DFT results

When Ti$_2$BN (Cmcm, orthorhombic) (applied [100]–[010] shear of +1.5%) is calculated with DFT (r2SCAN), the lowest zone-center optical phonon frequency (negative if imaginary) is 181.3 cm^-1.